Calculated properties

| Formula | Symmetry | lab value | Functional | Independent-particle birefringence Δn in the long-wavelength limit | Zero-frequency IPA refractive index n(0) |
|---|---|---|---|---|---|
| CuSbS3 | R-3 | - | r2SCAN+rVV10 with independent particles and HSE06's gap, at long wavelengths | 0.582 | 3.26 |
| Ge1 S4 Si1 | I4̄, tetragonal | - | r2SCAN+rVV10 with independent particles and HSE06's gap, at long wavelengths | 0.060 | 2.33 |
| cavoite (CaV₃O₇) | - | - | r2SCAN+U with independent particles and r2SCAN+U's gap, at long wavelengths | 0.267 | 2.08 |
| Ni1 O4 Te1 | P2₁/c, monoclinic | - | r2SCAN+U with independent particles and r2SCAN+U's gap, at long wavelengths | 0.120 | 2.16 |
| AlSiTe3 | P-31m | - | r2SCAN with independent particles and HSE06's gap, at long wavelengths | 0.468 | 3.24 |
| Ca3Sn2O7 | Cmc21 | - | r2SCAN with independent particles and HSE06's gap, at long wavelengths | 0.006 | 1.87 |
| Ge1 O4 Ti1 | I4₁md, tetragonal | - | r2SCAN with independent particles and HSE06's gap, at long wavelengths | 0.135 | 2.21 |
| Al1 Cs1 S2 | C2/c, monoclinic | - | r2SCAN+rVV10 with independent particles and HSE06's gap, at long wavelengths | 0.059 | 1.91 |
| Br9 Rb2 Ta3 | C2/m, monoclinic | - | r2SCAN with independent particles and HSE06's gap, at long wavelengths | 0.006 | 2.25 |
| As2 S5 Tl4 | Cm, monoclinic | - | r2SCAN with independent particles and HSE06's gap, at long wavelengths | 0.176 | 2.97 |
| Ba2 Ca1 O15 Sr2 Ti5 | Pm, monoclinic | - | r2SCAN with independent particles and HSE06's gap, at long wavelengths | 0.038 | 2.19 |
| bismuth tantalate (BiTaO₄) | Pnna, orthorhombic | - | r2SCAN with independent particles and HSE06's gap, at long wavelengths | 0.032 | 2.23 |
| popovite (Cu₅O₂(AsO₄)₂) | - | - | r2SCAN+U with independent particles and r2SCAN+U's gap, at long wavelengths | 0.202 | 2.13 |
| La3GaSe6 | Cmc21 | - | r2SCAN with independent particles and HSE06's gap, at long wavelengths | 0.061 | 2.56 |
| tetragonal yttrium pyrogermanate | - | refractive index 1.84 | r2SCAN with independent particles and HSE06's gap, at long wavelengths | 0.019 | 1.81 |
| Ba2 O5 Se1 | Pnma, orthorhombic | - | r2SCAN with independent particles and HSE06's gap, at long wavelengths | 0.063 | 1.87 |